First-principles data

formula	case	theory	interatomic distance R(Ta-O) for the bond cleaved during the reaction [Å]	bond order (Mayer) of the Ta–O bond broken on going from reactants to products	interatomic distance R(H-O) for the bond cleaved during the reaction [Å]	bond order (Mayer) of the H–O bond broken on going from reactants to products	Ta-O bond distance (bond that forms during the reaction) [Å]	Mayer bond order (MBO) of the Ta–O bond created during the reaction
reactant adduct in the vapor-phase protolysis step Ta(CH₃O)₅ + HCOOH → Ta(CH₃O)₄(HCOO) + CH₃OH	multiplicity = 1	ωB97X-D3(BJ)	1.98	0.85	1.00	0.87	3.89	0.00